{"compound": "film of HgI2 (001) (P42/nmc) on BN (0001) (P63/mmc)", "method": "r2SCAN+rVV10", "separation work [J m⁻²]": 0.226, "minimum atom–atom distance between film and substrate [Å]": 3.53, "interface dipole potential [eV]": 0.154}
{"compound": "film of CdTe (100) (F-43m) on AgScO2 (01-12) (R-3m)", "method": "r2SCAN+rVV10", "separation work [J m⁻²]": 0.640, "minimum atom–atom distance between film and substrate [Å]": 2.26, "interface dipole potential [eV]": 0.629}